Calculated properties

[HSE06-D3//r2SCAN+rVV10] hexafluorobutadiene adsorbed on bare bixbyite Y2O3(111), coverage 0.52 per nm², reacted: split into 2 × F (on Y) and C4F4 (on O and Y), 2 C-F bonds opened (remark: not checked against measurements; other products may be lower): ΔE_ads, reactive, from the gas phase (exothermic < 0) = -6.37 eV
[r2SCAN+rVV10 on rev-vdW-DF2 geometries] α-quartz SiO2(10-10) with 7.6 vicinal silanols per nm², ordered monolayer of the aminosilane C22H49NSi (O-H* + R-SiMe2(NMe2) → O-SiMe2R* + HNMe2, R = octadecyl), 2.55 molecules per nm², 2 per cell (remark: not checked against measurements): monolayer formation energy per molecule from the uncoated substrate and the vapor (negative values favorable) = -1.98 eV
[PBEsol] a single Nb adatom at an A step (with a square microfacet) of Ir(111) (remark: the same calculation in r2SCAN+rVV10 missed its lab check on metal adatoms): E_ads at the step foot (vs. free atom, negative = bound) = -9.368 eV
[harmonic transition-state theory on rev-vdW-DF2] the reaction Si2H6* → SiH3SiH2* + H* on Co/Si-terminated CoSi(100) precovered with 3.4 CO per nm², 1.17 nm² cell (remark: this method missed its lab check on clean surfaces' barriers; no saddle was found on the path): log10 of the backward rate constant in site⁻¹ s⁻¹ at 300 °C and unit coverages = 8.9, decadic logarithm of the reactive sticking coefficient at 300 °C in the absence of blocking by the layer = 0.0
[r2SCAN+rVV10] a rearranged form of hydroxylated tetragonal SrTiO3(001), SrO-ended, with OH that bridge two Sr and lattice OH, after replacing 5.0 OH per nm² by F, 1.21 nm² cell: valence band maximum of the slab's upper half relative to vacuum = -6.25 eV, CBM of the slab's upper half vs. vacuum = -3.63 eV
[rev-vdW-DF2 on r2SCAN+rVV10 geometries] amorphous phase of MgSiO₃, reaction Mg-O + NH3 → Mg-NH2 + H-O of one molecule with one Mg-O bond, at one typical 2.09 Å bond of the attacked MgO5 unit, leaving-group O attached to 1 Si and 3 Mg, its other bonds at 91°, 95° and 104° to this one (remark: barely checked against measurements; a learned potential made the glass; other bonds change too; probably about 0.2 eV too low, to judge by coupled cluster on molecules; the search is unsure in glasses with a metal; includes the molecule's move from another atom, where it may react more easily; a higher saddle may lie on the way): energy barrier relative to the most stable pre-reaction complex at the bond = 0.59 eV
[PBEsol on r2SCAN geometries] Ru(0001), with a quarter layer of O in hcp hollows (2×2), recoil ejection of O from the surface, PKA: outermost O, 3 O-Ru bonds to the surface, polar angle 25° from the outward normal, random unblocked azimuth, 1.01 nm² cell, 0 K (remark: the same calculation in r2SCAN missed its lab check on differences between elements' cohesive energies): unrelaxed binding energy of O (cost of removal as a neutral atom, all atoms fixed) = 6.68 eV
[optB88-vdW//rev-vdW-DF2] dissociation of adsorbed CH₄ into adsorbed CH₃ and adsorbed H on the Si-terminated (101̄2) surface of NbSi₂ precovered with 7.8 CH₃ per nm², simulation cell of 1.53 nm² in the surface plane (remark: the same calculation in rev-vdW-DF2 missed its lab check on clean surfaces' barriers; the surface itself rearranges; may include a further rebuilding of the surface): activation energy (E_a) relative to the adsorbed reactant state = 1.29 eV, transition-state level on the energy profile, with the gas-phase reactant as zero = 1.09 eV, change in apparent activation energy relative to the clean surface, both measured from the gas phase = 0.09 eV
[G0W0@ωB97X-D3(BJ)//ωB97X-D3(BJ)] gaseous AsOBr, name: bromooxoarsenic: binding energy of occupied level 1 counted down from the HOMO, degenerate levels counted once = 10.7 eV, binding energy of occupied level 2 counted down from the HOMO, degenerate levels counted once = 11.1 eV, binding energy of occupied level 3 counted down from the HOMO, degenerate levels counted once = 13.2 eV, binding energy of occupied level 4 counted down from the HOMO, degenerate levels counted once = 14.0 eV, binding energy of occupied level 5 counted down from the HOMO, degenerate levels counted once = 18.8 eV
[r2SCAN+rVV10] B1-phase GaN with Be occupying 8.33% and Si occupying 8.33% of cation sites, unstressed, disorder represented by a single Ga₄₀Be₄Si₄N₄₈ quasirandom cell (remark: not checked against measurements): a lattice parameter = 4.178 Å
[r2SCAN+rVV10] aminated monoclinic HfO2(001), with 3.8 bridging NH2 and 3.8 bridging OH per nm², surface N atom (bonded to 2 H, O and Hf; donating an H bond to O; 0.1 Å above the adsorbate-free surface's top heavy atom) beside reacted XeF2 (split into Xe (with no bond to the surface) and 2 × F (on Hf)), coverage 0.95 per nm² (remark: the surface is metastable, as it has a lower form; other products may be lower): length of the N–H bond = 1.02 Å, length of the N–O bond = 1.44 Å, length of the N–Hf bond = 2.35 Å, H···O hydrogen-bond length (as donor) = 2.23 Å
[r2SCAN] amorphous indium gallium zinc oxide with an atomic ratio of In:Ga:Zn = 2:3:1, Ga atom (bonded to 4 O; 3.82 Å from the defect) at an O vacancy holding one H (charge +1; as H on metal; the missing O was bonded to 1 In and 2 Ga; nearest metals Ga at 1.8 Å, In at 1.9 Å, Ga at 2.8 Å, Ga at 3.3 Å and Ga at 3.4 Å) (remark: such values missed their lab check; a learned potential made the glass): ⁷¹Ga quadrupolar coupling constant C_Q = 26.9 MHz, quadrupolar asymmetry = 0.21
[r2SCAN+rVV10] a single Cr adatom on bare NiAl(110) (remark: this method missed its lab check on barriers): E_d (hopping, easiest direction) = 0.276 eV, hopping diffusion barrier E_hop along the next-easiest direction after the easiest = 0.407 eV
[r2SCAN with semicore states] amorphous In-Ga-Zn oxide (In:Ga:Zn = 3:1:1), Zn atom (bonded to 4 O at 2.00 to 2.07 Å), defect-free, quenched sample 5 (remark: such values missed their lab check; a learned potential made the glass): nuclear quadrupole coupling constant C_Q of ⁶⁷Zn = 10.0 MHz
[LDA] rutile-type TiO₂ with 2 substitutional Nd on the Ti sublattice and 1 vacancy on the O sublattice per 8-formula-unit cell, minimum-energy configuration among those examined, no residual stress, sp. gr. P1, rutile parent-cell axes (a ≤ b) (remark: the same calculation in r2SCAN+rVV10 missed its lab check; the rutile cell is partly reconstructed; undoped rutile TiO2 comes out much too soft): soft-mode frequency along the b axis = 326 cm⁻¹, fractional soft-mode contribution to ε_ion along b = 0.13
[HSE06-D3(BJ)//r2SCAN+rVV10] (101̄0) LaCl₃, reaction La(dmae)* + 2 Cl* → La vacancy + LaCl2(dmae)(g) (dmae = 2-dimethylaminoethoxide) at a top La atom (originally bonded to 8 Cl), lateral cell area of 1.96 nm² (remark: not checked against measurements): E_des of the etch product = 5.02 eV
[rev-vdW-DF2] reaction Ti(CH3)(Cp)* → Ti(Cp)* + CH3* on Si/Ti-terminated Ti5Si3(0001) (remark: this method puts whole depositions too far uphill; the program warned about an electronic state): reaction energy relative to isolated adsorbed species, without coadsorbate interactions = -0.81 eV
[r2SCAN] near-interface Al vacancy in Al₂O₃/Al₀.₂₅Ga₀.₇₅N(0001), in Al₀.₂₅Ga₀.₇₅N, 6.0 Å from interface 1 (Al₀.₂₅Ga₀.₇₅N (0001), Ga face, against Al₂O₃), 4 N neighbours (remark: one site in one model; the defect moves or rebonds away from this site; the same calculation in HSE06 missed its lab check): thermodynamic charge transition level ε(+3/0) referenced to the Al₀.₂₅Ga₀.₇₅N valence band maximum = 0.35 eV
[DD-r2SCAN] α-Al2O3 (R-3c), F on O's site next to a vacancy of O, net spin 0 μB at charge +1 and 1 μB at charge 0, in a metastable form at charge +1 (remark: such values missed their lab check): FWHM at 0 K of the luminescence from hole capture by a centre of charge 0 = 0.71 eV
[BEEF-vdW on rescaled rev-vdW-DF2 geometries] outward H diffusion at NiSi(010) (Ni/Si termination), in the b < a < c setting, the most weakly bound of 6 H adatoms per cell (10.4 nm⁻²), from its most stable site up to 2.15 Å beneath the surface to its most stable site on the surface, the others remaining adsorbed (remark: not checked against measurements): overall energy barrier without zero-point correction = 0.18 eV
[RPBE on r2SCAN geometries] tungsten carbide (WC) (P6̄m2), Ga atom occupying a C lattice site, chemical potentials bounded by the elemental phases or spontaneous vacancy formation, competing compounds not considered (remark: not checked against measurements): dissolution energy of Ga from bulk Ga (W-rich) = 5.48 eV, dissolution energy of Ga from bulk Ga (C-rich) = 5.89 eV
[r2SCAN+rVV10] β phase of the c(4×4) reconstruction of clean AlAs(001), reaction Al(CH3)3(g) → Al(CH3)2* + CH3* (dissociative adsorption) at the two atoms of one dimer (bare As and bare As), middle dimer of its block, 1.28 nm² cell: saddle-point distance R(Al···As) of the bond formed in the reaction = 4.00 Å, saddle-point distance R(C···As) of the bond formed in the reaction = 2.14 Å, TS bond length of the scissile Al-C bond = 2.44 Å
[r2SCAN+rVV10 on r2SCAN geometries] interstitial Y impurity in hydrogenated silicon carbonitride dielectric (amorphous SiCN:H, [H] = 21 at.%), charge state q = +3, electron chemical potential at midgap, average over the cells' most stable sites (remark: not checked against measurements; the glass is a bond-switching model; the guest binds to a flaw of the glass in some cells; the glass settled further in some cells): solution energy with respect to elemental bulk Y = -0.62 eV, solution energy relative to a free yttrium atom = -4.95 eV
[optB86b-vdW on r2SCAN geometries] tungsten semicarbide (W₂C) (P3̄1m), Ga diffusing interstitially (remark: not checked against measurements): activation energy for migration within the (001) plane = 1.27 eV, activation energy for migration in three dimensions = 2.50 eV, solution energy at the highest saddle point, relative to bulk Ga = 5.75 eV